Relaxed structures from a DFT study of C on Ga's site at the Ga core of the Frank partial of vacancy type in GaAs (F-43m)

They can include metastable forms and reference structures, such as a clean host or a free molecule. Learned potentials proposed many of the starting structures, and made any amorphous part.

The defect in the dipole's cell (As308CGa307, charge +1), relaxed in r2SCAN:
616
Lattice="21.3215 -21.2769 -1.8854 20.0624 21.2769 1.9412 0 0 16.0337" pbc="T T T"
As 23.972 -11.879 0.049
Ga 26.293 -11.042 0.028
As 26.293 -8.583 0.032
Ga 28.538 -7.611 0.007
As 33.07 -7.453 0.032
Ga 7.88 -6.636 0.042
As 28.51 -5.201 0.021
Ga 24.01 -4.544 0.04
As 7.915 -4.173 0.03
Ga 30.552 -3.875 0.034
As 35.276 -3.736 0.05
Ga 10.281 -3.615 -0.03
Ga 3.349 -2.979 0.035
As 24.103 -2.109 0.038
Ga 29.538 -1.693 0.032
Ga 26.363 -1.217 0.02
As 3.495 -0.493 0.046
As 37.705 -0.361 0.049
As 19.106 -18.354 0.09
Ga 21.493 -17.588 0.093
As 21.584 -15.125 0.072
Ga 23.942 -14.343 0.059
Ga 16.945 -14.106 0.076
As 16.999 -11.64 0.069
Ga 19.346 -10.953 0.064
Ga 12.427 -10.4 0.075
As 19.38 -8.502 0.062
As 12.446 -7.947 0.088
Ga 21.702 -7.757 0.052
Ga 14.817 -7.39 0.059
Ga 35.27 -6.26 0.052
As 21.71 -5.31 0.052
As 14.849 -4.958 0.061
Ga 17.195 -4.328 0.066
Ga 37.632 -2.855 0.055
As 17.248 -1.909 0.089
Ga 19.562 -1.172 0.069
Ga 12.706 -0.594 0.096
Ga 14.957 2.117 0.215
As 12.604 1.738 0.874
Ga 9.48 7.57 1.786
As 7.367 6.181 1.938
As 14.112 7.661 1.929
As 9.546 10.031 1.876
Ga 11.7 11.337 1.913
Ga 27.464 -14.292 2.034
As 27.482 -11.789 2.039
Ga 29.695 -10.62 2.014
As 29.761 -8.156 2.03
Ga 25.152 -7.768 2.039
Ga 31.891 -6.781 2.039
As 25.151 -5.316 2.041
Ga 27.408 -4.383 2.026
As 31.885 -4.271 2.039
As 4.463 -3.91 2.033
Ga 6.87 -3.207 2.035
Ga 34.049 -2.934 2.047
As 27.725 -1.949 2.029
Ga 22.997 -1.25 2.048
As 7.156 -0.681 2.024
As 34.06 -0.306 2.04
Ga 4.81 0.306 2.021
Ga 31.868 0.996 2.028
As 22.989 1.179 2.044
Ga 25.294 1.958 2.03
As 4.969 2.808 2.01
As 32.152 3.479 2.02
Ga 7.377 3.602 2.016
Ga 34.539 4.031 2.023
As 25.298 4.369 2.021
As 18.537 4.526 2.043
Ga 27.645 4.93 2.021
Ga 20.825 5.288 2.025
As 34.648 6.518 2.011
As 27.721 7.365 2.002
As 20.84 7.731 1.983
Ga 30.102 7.867 2.008
Ga 16.358 8.589 1.967
As 30.117 10.325 1.997
As 16.385 11.03 1.983
Ga 18.708 11.887 1.976
As 25.572 14.059 1.967
As 18.627 14.325 1.953
Ga 20.979 15.004 1.978
As 21.061 17.488 1.991
As 22.68 -18.42 2.101
Ga 17.937 -17.5 2.094
As 25.122 -15.154 2.066
As 18.061 -15.019 2.08
Ga 20.424 -14.283 2.077
As 20.479 -11.819 2.067
As 13.541 -11.335 2.07
Ga 22.817 -11.049 2.056
Ga 15.897 -10.718 2.073
As 22.842 -8.59 2.053
As 15.923 -8.268 2.074
As 8.963 -7.563 2.055
Ga 18.271 -7.625 2.067
Ga 11.315 -6.96 2.064
As 18.296 -5.188 2.071
As 11.327 -4.478 2.069
Ga 20.61 -4.456 2.059
Ga 13.737 -4.112 2.067
As 20.69 -2.018 2.061
As 13.71 -1.717 2.076
Ga 16.087 -1.075 2.081
Ga 38.951 0.442 2.051
As 16.259 1.317 2.09
Ga 18.524 2.094 2.063
Ga 14.005 5.266 2.129
Ga 23.118 8.529 2.07
Ga 25.466 11.633 2.062
As 23.031 11.042 2.255
As 11.58 4.75 2.54
As 12.759 1.509 3.389
As 10.86 6.889 3.663
Ga 12.908 8.284 3.905
As 12.913 10.717 3.923
As 15.147 14.249 3.943
As 17.5 17.595 3.948
As 19.97 20.854 3.948
Ga 26.28 -11.042 4.045
As 26.284 -8.581 4.046
As 12.449 -7.936 4.045
Ga 28.514 -7.579 4.027
As 33.075 -7.465 4.041
As 28.497 -5.18 4.038
Ga 24.014 -4.547 4.049
Ga 30.551 -3.874 4.041
As 35.276 -3.737 4.048
Ga 3.35 -2.982 4.023
Ga 29.538 -1.693 4.017
Ga 26.366 -1.223 4.045
As 3.499 -0.497 3.996
Ga 1.164 0.383 3.992
As 30.53 0.504 4.038
Ga 35.354 0.514 4.036
As 26.395 1.159 4.047
Ga 21.861 2.012 4.05
Ga 15.058 2.128 4.027
As 8.557 2.604 4.041
As 35.614 3.045 4.032
Ga 3.749 3.645 3.994
As 28.733 4.123 4.044
As 21.914 4.448 4.037
Ga 31.122 4.481 4.037
Ga 24.219 5.18 4.044
Ga 17.463 5.382 4.046
As 31.208 6.94 4.017
Ga 33.574 7.482 4.019
As 24.28 7.615 4.001
As 17.497 7.837 3.988
Ga 26.618 8.274 3.988
Ga 19.821 8.622 3.999
As 26.65 10.708 3.986
As 20.069 11.131 3.977
Ga 29.028 11.257 4
Ga 15.154 11.774 3.952
C 22.067 11.787 3.982
As 22.112 13.904 3.975
Ga 24.458 14.869 3.984
Ga 17.456 15.132 3.956
Ga 19.873 18.376 3.957
As 19.108 -18.357 4.102
Ga 21.494 -17.591 4.105
As 21.582 -15.127 4.084
Ga 23.939 -14.347 4.074
Ga 16.943 -14.111 4.082
As 23.965 -11.881 4.063
As 16.998 -11.645 4.075
Ga 19.347 -10.955 4.073
Ga 12.434 -10.389 4.061
As 19.381 -8.504 4.07
Ga 21.705 -7.759 4.06
Ga 14.815 -7.371 4.084
Ga 7.874 -6.631 4.061
Ga 35.272 -6.262 4.056
As 21.713 -5.313 4.061
As 14.84 -4.934 4.094
Ga 17.191 -4.326 4.076
As 7.901 -4.164 4.066
Ga 37.631 -2.854 4.062
As 24.105 -2.112 4.053
As 17.248 -1.907 4.066
Ga 19.561 -1.169 4.056
Ga 12.716 -0.78 4.135
As 37.705 -0.36 4.052
Ga 8.243 0.1 4.142
As 19.562 1.263 4.092
As 15.197 4.527 4.087
Ga 10.272 -3.638 4.173
Ga 11.031 3.092 4.25
As 10.357 -1.22 4.811
Ga 28.61 1.833 4.801
As 23.032 11.042 5.717
Ga 9.566 7.33 5.787
As 9.611 9.882 5.831
As 7.355 6.144 5.899
As 14.014 7.533 5.934
Ga 23.128 8.532 5.929
As 16.361 10.985 5.93
Ga 11.701 11.315 5.923
Ga 25.471 11.614 5.922
As 21.059 17.482 5.929
Ga 27.499 -14.314 6.046
As 27.497 -11.806 6.035
Ga 29.725 -10.664 5.956
As 29.774 -8.184 6.004
Ga 31.89 -6.779 6.037
Ga 27.407 -4.375 6.047
As 31.885 -4.266 6.046
As 4.47 -3.849 6.042
As 27.744 -1.945 6.047
As 34.122 -0.337 6.049
Ga 4.665 0.329 6.026
Ga 31.929 0.874 6.039
Ga 25.22 1.917 6.043
As 4.953 2.812 5.997
As 32.149 3.415 6.031
Ga 7.379 3.594 6.014
Ga 34.523 4.021 6.035
As 25.34 4.35 6.032
Ga 27.671 5.066 6.026
Ga 20.809 5.276 6.044
As 34.646 6.51 6.027
As 27.707 7.464 6.014
As 20.854 7.723 6.008
Ga 30.106 7.886 6.014
Ga 16.27 8.524 5.976
As 30.126 10.34 6.008
Ga 18.688 11.865 5.963
As 25.572 14.046 6.001
As 18.617 14.31 5.965
Ga 20.972 14.996 5.96
As 22.69 -18.419 6.111
Ga 17.934 -17.496 6.101
As 25.14 -15.155 6.074
As 18.058 -15.016 6.09
Ga 20.42 -14.283 6.087
As 20.477 -11.819 6.079
As 13.53 -11.314 6.079
Ga 22.814 -11.047 6.068
Ga 15.895 -10.732 6.08
As 22.841 -8.588 6.065
As 15.924 -8.287 6.077
Ga 25.15 -7.764 6.052
As 8.97 -7.57 6.064
Ga 18.269 -7.63 6.075
Ga 11.359 -7.091 6.077
As 25.152 -5.312 6.054
As 18.292 -5.195 6.077
As 11.409 -4.664 6.082
Ga 20.605 -4.462 6.066
Ga 13.746 -4.012 6.1
Ga 6.838 -3.165 6.067
Ga 34.066 -2.951 6.055
As 20.662 -2.027 6.068
As 13.857 -1.567 6.142
Ga 22.973 -1.261 6.055
Ga 16.207 -1.033 6.086
As 6.925 -0.639 6.084
Ga 38.964 0.437 6.056
As 22.944 1.168 6.052
As 16.058 1.371 6.134
Ga 18.389 2.108 6.078
As 18.508 4.538 6.071
Ga 13.911 5.082 6.068
As 12.118 3.441 6.379
As 10.385 -1.186 7.338
Ga 28.611 1.836 7.274
As 10.719 6.867 7.84
Ga 12.845 8.207 7.93
As 12.913 10.668 7.921
Ga 15.16 11.76 7.936
Ga 22.037 11.822 7.917
As 15.144 14.243 7.948
Ga 19.887 18.358 7.945
As 19.999 20.846 7.944
Ga 26.297 -11.043 8.046
As 26.294 -8.584 8.05
Ga 28.539 -7.611 8.025
As 33.072 -7.454 8.046
As 28.511 -5.202 8.041
As 7.917 -4.167 8.049
Ga 10.282 -3.614 7.983
Ga 3.355 -2.956 8.048
Ga 26.362 -1.218 8.04
Ga 8.338 0.209 7.962
Ga 1.159 0.384 8.028
As 30.529 0.504 8.038
As 26.397 1.164 8.037
As 8.591 2.821 8.043
As 35.613 3.043 8.04
Ga 3.769 3.644 8.002
As 28.73 4.131 8.015
As 21.922 4.453 8.043
Ga 31.12 4.485 8.019
Ga 24.209 5.235 7.993
As 31.204 6.944 8.02
Ga 33.567 7.497 8.024
As 24.24 7.689 7.971
As 17.448 7.778 7.983
Ga 26.594 8.289 8.023
Ga 19.738 8.576 8
As 26.568 10.722 7.968
As 19.744 11.024 7.994
Ga 28.966 11.257 7.986
As 22.114 14.256 7.992
Ga 24.464 14.966 7.996
Ga 17.455 15.13 7.973
As 17.503 17.594 7.952
As 19.104 -18.348 8.108
Ga 21.493 -17.59 8.11
As 21.586 -15.126 8.089
Ga 23.944 -14.344 8.077
Ga 16.943 -14.106 8.095
As 23.976 -11.879 8.067
As 16.995 -11.64 8.09
Ga 19.345 -10.953 8.083
Ga 12.408 -10.399 8.087
As 19.379 -8.503 8.079
As 12.443 -7.946 8.107
Ga 21.702 -7.757 8.069
Ga 14.814 -7.391 8.076
Ga 7.865 -6.633 8.062
Ga 35.273 -6.263 8.066
As 21.709 -5.311 8.07
As 14.847 -4.959 8.077
Ga 24.009 -4.545 8.058
Ga 17.194 -4.329 8.083
Ga 30.554 -3.877 8.053
As 35.281 -3.738 8.064
Ga 37.637 -2.852 8.071
As 24.103 -2.109 8.057
As 17.247 -1.909 8.105
Ga 29.539 -1.694 8.055
Ga 19.561 -1.172 8.084
Ga 12.706 -0.595 8.111
As 3.498 -0.475 8.059
As 37.709 -0.359 8.064
Ga 35.356 0.512 8.061
As 19.568 1.261 8.052
Ga 21.866 2.015 8.056
As 15.113 4.522 8.117
Ga 17.387 5.347 8.082
Ga 14.956 2.117 8.232
Ga 10.739 4.357 8.159
As 12.601 1.737 8.886
Ga 9.483 7.572 9.799
As 14.096 7.655 9.94
As 9.553 10.032 9.886
As 23.174 10.937 9.948
Ga 11.71 11.337 9.917
Ga 29.707 -10.621 10.031
As 29.764 -8.157 10.048
Ga 27.408 -4.381 10.045
As 4.508 -3.832 10.049
As 27.723 -1.947 10.049
As 7.176 -0.651 10.039
Ga 4.816 0.317 10.037
Ga 31.87 0.997 10.047
Ga 25.287 1.979 10.042
As 4.971 2.817 10.026
As 32.15 3.481 10.04
Ga 7.38 3.607 10.032
Ga 34.536 4.032 10.041
As 25.284 4.396 10.026
Ga 27.635 4.941 10.033
Ga 20.821 5.302 10.044
As 7.368 6.184 9.953
As 34.645 6.519 10.031
As 27.707 7.377 10.015
As 20.845 7.742 10.012
Ga 30.09 7.875 10.02
Ga 23.151 8.497 10.004
Ga 16.339 8.582 9.981
As 30.09 10.333 10.001
As 16.314 11.024 9.968
Ga 25.512 11.612 9.995
Ga 18.609 11.871 9.993
As 25.562 14.057 9.997
As 18.635 14.323 9.975
Ga 20.969 15.109 9.995
As 21.046 17.561 9.976
As 22.679 -18.419 10.121
Ga 17.936 -17.497 10.112
As 25.124 -15.153 10.084
As 18.061 -15.018 10.098
Ga 20.425 -14.284 10.094
Ga 27.468 -14.293 10.052
As 20.481 -11.82 10.084
As 27.49 -11.789 10.056
As 13.523 -11.331 10.087
Ga 22.818 -11.049 10.073
Ga 15.885 -10.718 10.09
As 22.843 -8.59 10.07
As 15.92 -8.267 10.091
Ga 25.152 -7.768 10.057
As 8.955 -7.562 10.072
Ga 18.27 -7.625 10.084
Ga 11.307 -6.959 10.08
Ga 31.895 -6.786 10.057
As 25.152 -5.316 10.059
As 18.295 -5.187 10.088
As 11.324 -4.477 10.086
Ga 20.609 -4.455 10.076
As 31.89 -4.275 10.057
Ga 13.735 -4.115 10.083
Ga 6.898 -3.161 10.05
Ga 34.055 -2.938 10.064
As 20.69 -2.016 10.078
As 13.708 -1.72 10.092
Ga 22.996 -1.247 10.065
Ga 16.086 -1.077 10.097
As 34.063 -0.307 10.057
Ga 38.948 0.45 10.068
As 22.988 1.183 10.062
As 16.256 1.315 10.108
Ga 18.523 2.091 10.078
As 18.536 4.522 10.061
Ga 13.995 5.261 10.143
As 11.572 4.747 10.554
As 12.745 1.498 11.401
As 10.854 6.886 11.68
Ga 12.9 8.281 11.922
As 12.898 10.713 11.94
Ga 28.516 -7.579 12.044
Ga 3.355 -2.959 12.044
Ga 29.539 -1.691 12.034
As 3.503 -0.48 12.016
Ga 1.161 0.383 12.019
Ga 15.041 2.11 12.043
As 35.613 3.046 12.049
Ga 3.75 3.644 12.014
As 31.195 6.949 12.034
Ga 33.564 7.485 12.036
As 24.26 7.644 12.017
As 17.439 7.777 12.003
Ga 26.601 8.287 12.004
Ga 19.731 8.582 12.015
As 26.621 10.72 12.003
As 19.752 11.031 11.992
Ga 29 11.257 12.017
Ga 15.131 11.774 11.969
Ga 22.07 11.804 11.999
As 15.147 14.249 11.96
As 22.124 14.255 11.99
Ga 24.475 14.978 12
Ga 17.459 15.132 11.973
As 17.5 17.597 11.965
Ga 19.865 18.4 11.974
As 19.968 20.872 11.965
As 19.109 -18.357 12.118
Ga 21.495 -17.591 12.124
As 21.584 -15.127 12.102
Ga 23.941 -14.347 12.091
Ga 16.941 -14.11 12.098
As 23.968 -11.881 12.079
As 16.995 -11.644 12.089
Ga 19.345 -10.954 12.087
Ga 26.284 -11.042 12.06
Ga 12.414 -10.388 12.083
As 26.286 -8.581 12.063
As 19.381 -8.503 12.086
As 12.445 -7.935 12.061
Ga 21.704 -7.757 12.076
As 33.077 -7.468 12.061
Ga 14.812 -7.371 12.101
Ga 7.858 -6.629 12.074
Ga 35.274 -6.266 12.076
As 21.713 -5.311 12.077
As 28.5 -5.18 12.054
As 14.838 -4.934 12.111
Ga 24.014 -4.544 12.065
Ga 17.19 -4.327 12.093
As 7.901 -4.16 12.079
Ga 30.554 -3.873 12.057
As 35.281 -3.739 12.068
Ga 37.636 -2.851 12.08
As 24.105 -2.108 12.07
As 17.247 -1.907 12.083
Ga 19.56 -1.168 12.073
Ga 26.362 -1.208 12.061
As 37.707 -0.357 12.072
As 30.525 0.509 12.054
Ga 35.355 0.514 12.054
As 26.386 1.178 12.063
As 19.561 1.263 12.108
Ga 21.858 2.019 12.066
As 8.555 2.612 12.062
As 28.722 4.136 12.061
As 15.169 4.503 12.104
As 21.912 4.455 12.054
Ga 31.113 4.489 12.054
Ga 24.213 5.21 12.059
Ga 17.429 5.343 12.063
Ga 10.271 -3.639 12.193
Ga 12.71 -0.787 12.151
Ga 8.25 0.111 12.165
Ga 11.028 3.091 12.266
As 10.354 -1.222 12.835
Ga 28.606 1.842 12.814
Ga 9.568 7.328 13.809
As 7.356 6.143 13.92
As 9.616 9.88 13.855
Ga 29.724 -10.665 13.975
As 29.775 -8.185 14.021
As 4.953 2.812 14.018
As 32.146 3.419 14.044
Ga 7.379 3.594 14.038
Ga 34.521 4.023 14.05
Ga 27.66 5.077 14.047
As 34.642 6.512 14.041
As 13.997 7.525 13.955
As 27.693 7.476 14.035
As 20.857 7.733 14.013
Ga 30.093 7.895 14.036
Ga 16.25 8.514 13.995
Ga 23.161 8.497 14.028
As 30.098 10.348 14.038
As 16.289 10.978 13.978
Ga 11.708 11.313 13.953
Ga 25.518 11.592 14.022
Ga 18.587 11.849 13.98
As 25.561 14.042 14.004
As 18.625 14.307 13.977
Ga 20.961 15.1 13.977
As 21.044 17.555 13.978
As 22.692 -18.419 14.132
Ga 17.935 -17.498 14.117
As 25.14 -15.155 14.093
As 18.058 -15.017 14.105
Ga 20.42 -14.282 14.102
Ga 27.499 -14.314 14.065
As 20.477 -11.818 14.093
As 27.497 -11.806 14.054
As 13.53 -11.313 14.092
Ga 22.814 -11.046 14.082
Ga 15.895 -10.731 14.094
As 22.841 -8.587 14.08
As 15.924 -8.286 14.093
Ga 25.15 -7.763 14.068
As 8.969 -7.57 14.075
Ga 18.269 -7.629 14.091
Ga 11.358 -7.092 14.093
Ga 31.89 -6.779 14.055
As 25.152 -5.312 14.07
As 18.292 -5.194 14.093
As 11.408 -4.664 14.101
Ga 20.605 -4.46 14.082
Ga 27.407 -4.373 14.061
As 31.886 -4.266 14.062
Ga 13.745 -4.012 14.118
As 4.47 -3.849 14.058
Ga 6.838 -3.166 14.079
Ga 34.066 -2.95 14.07
As 20.662 -2.024 14.085
As 27.742 -1.942 14.059
Ga 22.974 -1.257 14.072
Ga 16.206 -1.035 14.105
As 6.923 -0.641 14.099
As 34.119 -0.336 14.065
Ga 4.664 0.329 14.05
Ga 38.964 0.437 14.079
Ga 31.926 0.877 14.054
As 22.943 1.172 14.067
As 16.056 1.368 14.15
Ga 25.214 1.94 14.063
Ga 18.388 2.106 14.096
As 25.324 4.379 14.06
As 18.506 4.533 14.086
Ga 13.897 5.076 14.089
Ga 20.804 5.29 14.058
As 23.175 10.936 14.056
As 13.856 -1.567 14.16
As 12.11 3.431 14.399
Ga 28.61 1.839 15.287
As 10.383 -1.187 15.362
As 10.719 6.863 15.864
Ga 8.327 0.195 15.985
As 26.396 1.165 16.048
Ga 3.77 3.645 16.023
As 28.73 4.133 16.028
Ga 31.12 4.486 16.034
As 31.204 6.945 16.033
Ga 33.567 7.497 16.04
As 17.447 7.778 15.997
Ga 12.845 8.205 15.958
Ga 19.737 8.576 16
As 12.911 10.668 15.965
As 19.744 11.024 15.985
Ga 15.158 11.76 15.995
As 15.144 14.242 15.972
As 22.114 14.255 15.985
Ga 24.464 14.966 15.996
Ga 17.455 15.13 15.971
As 17.503 17.595 15.975
Ga 19.887 18.359 16.001
As 19.999 20.846 15.985
Ga 1.162 0.384 16.055
As 30.527 0.506 16.053
Ga 35.354 0.512 16.077
As 19.569 1.261 16.071
Ga 21.866 2.016 16.073
As 8.589 2.812 16.065
As 35.613 3.043 16.054
As 15.111 4.521 16.133
As 21.921 4.453 16.056
Ga 24.207 5.237 16.055
Ga 17.386 5.346 16.094
As 24.24 7.69 16.072
Ga 26.594 8.288 16.06
As 26.567 10.721 16.072
Ga 28.966 11.257 16.05
Ga 22.037 11.821 16.078
Ga 10.739 4.352 16.181
